Calculated properties

RPBE run on cubic columbium (Nb) in Im-3m, in shear on (112) along [11-1], other stresses relaxed finished: shear component of the Cauchy stress at an imposed shear strain of 21% = 8.18 GPa, shear component of the Cauchy stress at an imposed shear strain of 24.5% = 9.59 GPa, shear component of the Cauchy stress at an imposed shear strain of 28% = 10.9 GPa
GGA-PBEsol run on Cu3Sn in Pmmn, D0a structure, axes b < c < a, in shear on (010) along [001], other stresses relaxed finished: shear component of the Cauchy stress at an imposed shear strain of 1.4% = 0.81 GPa, shear component of the Cauchy stress at an imposed shear strain of 3.5% = 1.92 GPa, shear component of the Cauchy stress at an imposed shear strain of 7% = 3.54 GPa, shear component of the Cauchy stress at an imposed shear strain of 8.8% = 4.21 GPa, shear component of the Cauchy stress at an imposed shear strain of 10.5% = 4.72 GPa, shear component of the Cauchy stress at an imposed shear strain of 12.2% = 4.86 GPa
GGA-PBEsol run on cubic beryllium telluride (BeTe) in F-43m, in shear on (111) along [11-2], other stresses relaxed finished: shear component of the Cauchy stress at an imposed shear strain of 21% = 4.81 GPa, shear component of the Cauchy stress at an imposed shear strain of 24.5% = 5.20 GPa, shear component of the Cauchy stress at an imposed shear strain of 28% = 5.51 GPa, shear component of the Cauchy stress at an imposed shear strain of 31.5% = 5.75 GPa, shear component of the Cauchy stress at an imposed shear strain of 35% = 5.95 GPa, shear component of the Cauchy stress at an imposed shear strain of 38.5% = 6.09 GPa
r²SCAN run on hexagonal hafnium metal (Hf) in P63/mmc, in shear on (10-10) along [-12-10], other stresses relaxed finished: shear component of the Cauchy stress at an imposed shear strain of 1.4% = 0.86 GPa, shear component of the Cauchy stress at an imposed shear strain of 3.5% = 2.10 GPa, shear component of the Cauchy stress at an imposed shear strain of 7% = 3.95 GPa, shear component of the Cauchy stress at an imposed shear strain of 8.8% = 4.65 GPa, shear component of the Cauchy stress at an imposed shear strain of 10.5% = 5.08 GPa, shear component of the Cauchy stress at an imposed shear strain of 11.2% = 5.11 GPa
GGA-PBEsol run on trigonal intermetallic Pd2Al3 in P-3m1, D513 structure, in shear on (10-11) along [-12-10], other stresses relaxed (remark: the indices depend on the axes' setting, which may be turned 180° about c from the usual one; past the first instability in r2SCAN) finished: shear component of the Cauchy stress at an imposed shear strain of 24.5% = 12.9 GPa, shear component of the Cauchy stress at an imposed shear strain of 28% = 12.7 GPa, shear component of the Cauchy stress at an imposed shear strain of 31.5% = 12.4 GPa
RPBE run on cubic platinum dialuminide (PtAl2) in Fm-3m, fluorite-type structure, in shear on (110) along [1-10], other stresses relaxed (remark: past the first instability in r2SCAN) finished: shear component of the Cauchy stress at an imposed shear strain of 35% = 12.8 GPa, shear component of the Cauchy stress at an imposed shear strain of 38.5% = 14.7 GPa, shear component of the Cauchy stress at an imposed shear strain of 42% = 16.4 GPa, shear component of the Cauchy stress at an imposed shear strain of 42.9% = 16.8 GPa
RPBE run on hexagonal hafnium diboride (HfB2) in P6/mmm, AlB2-type structure, in shear on (10-10) along [-12-10], other stresses relaxed finished: shear component of the Cauchy stress at an imposed shear strain of 1.4% = 3.58 GPa, shear component of the Cauchy stress at an imposed shear strain of 3.5% = 8.91 GPa, shear component of the Cauchy stress at an imposed shear strain of 7% = 17.6 GPa, shear component of the Cauchy stress at an imposed shear strain of 10.5% = 25.6 GPa, shear component of the Cauchy stress at an imposed shear strain of 14% = 32.3 GPa, shear component of the Cauchy stress at an imposed shear strain of 17.5% = 37.3 GPa
optB88-vdW run on BN in P63/mmc, layered hexagonal structure, in shear on (0001) along [1-100], other stresses relaxed finished: shear component of the Cauchy stress at an imposed shear strain of 9.2% = 0.32 GPa, shear component of the Cauchy stress at an imposed shear strain of 9.6% = 0.31 GPa, shear component of the Cauchy stress at an imposed shear strain of 10.5% = 0.28 GPa, shear component of the Cauchy stress at an imposed shear strain of 14% = 0.00 GPa
r²SCAN run on tetragonal vanadium trialuminide (VAl3) in I4/mmm, D022 structure, in shear on (001) along [110], other stresses relaxed (remark: run without spin, though a magnetic state lies lower at the highest stress; past the first instability in r2SCAN) finished: shear component of the Cauchy stress at an imposed shear strain of 21% = 18.5 GPa, shear component of the Cauchy stress at an imposed shear strain of 24.5% = 18.5 GPa, shear component of the Cauchy stress at an imposed shear strain of 28% = 18.0 GPa
RPBE run on hexagonal intermetallic IrAl3 in P63/mmc, Na3As-type structure, in shear on (11-20) along [1-100], other stresses relaxed (remark: past the peak, where the crystal may have given way) finished: shear component of the Cauchy stress at an imposed shear strain of 17.9% = 3.00 GPa
GGA-PBEsol run on germanium (Ge) in Fd-3m, ordered alloy with O substituting for 1 of 16 Ge atoms, neutral Ge15O cell of symmetry Imm2, in shear on (111) along [11-2], other stresses relaxed (remark: the cell distorts with no load, and only one orientation of that was followed) finished: shear component of the Cauchy stress at an imposed shear strain of 1.4% = 0.42 GPa, shear component of the Cauchy stress at an imposed shear strain of 3.5% = 1.02 GPa, shear component of the Cauchy stress at an imposed shear strain of 7% = 1.88 GPa, shear component of the Cauchy stress at an imposed shear strain of 10.5% = 2.57 GPa, shear component of the Cauchy stress at an imposed shear strain of 14% = 3.07 GPa, shear component of the Cauchy stress at an imposed shear strain of 17.5% = 3.38 GPa
GGA-PBEsol run on tetragonal tin(IV) oxide (SnO2) in P42/mnm, rutile-type structure, in shear on (001) along [010], other stresses relaxed finished: shear component of the Cauchy stress at an imposed shear strain of 1.4% = 1.25 GPa, shear component of the Cauchy stress at an imposed shear strain of 3.5% = 3.12 GPa, shear component of the Cauchy stress at an imposed shear strain of 7% = 6.14 GPa, shear component of the Cauchy stress at an imposed shear strain of 10.5% = 8.98 GPa, shear component of the Cauchy stress at an imposed shear strain of 14% = 11.6 GPa, shear component of the Cauchy stress at an imposed shear strain of 17.5% = 13.9 GPa
r²SCAN run on cubic aluminium arsenide (AlAs) in F-43m, in shear on (111) along [-1-12], other stresses relaxed (remark: past the first instability in r2SCAN) finished: shear component of the Cauchy stress at an imposed shear strain of 31.5% = 12.5 GPa, shear component of the Cauchy stress at an imposed shear strain of 35% = 12.1 GPa
RPBE run on gallium monoarsenide (GaAs) in F-43m, ordered alloy with Mn substituting for 1 of 8 Ga atoms, neutral Ga7MnAs8 cell of symmetry F-43m, in shear on (111) along [11-2], other stresses relaxed finished: shear component of the Cauchy stress at an imposed shear strain of 21% = 3.82 GPa, shear component of the Cauchy stress at an imposed shear strain of 24.5% = 4.18 GPa, shear component of the Cauchy stress at an imposed shear strain of 28% = 4.42 GPa, shear component of the Cauchy stress at an imposed shear strain of 31.5% = 4.56 GPa, shear component of the Cauchy stress at an imposed shear strain of 35% = 4.54 GPa, shear component of the Cauchy stress at an imposed shear strain of 38.5% = 3.89 GPa
r²SCAN run on cubic strontium difluoride (SrF2) in Fm-3m, fluorite-type structure, in shear on (001) along [110], other stresses relaxed finished: shear component of the Cauchy stress at an imposed shear strain of 1.4% = 0.46 GPa, shear component of the Cauchy stress at an imposed shear strain of 3.5% = 1.14 GPa, shear component of the Cauchy stress at an imposed shear strain of 7% = 2.26 GPa, shear component of the Cauchy stress at an imposed shear strain of 10.5% = 3.32 GPa, shear component of the Cauchy stress at an imposed shear strain of 14% = 4.30 GPa, shear component of the Cauchy stress at an imposed shear strain of 17.5% = 5.15 GPa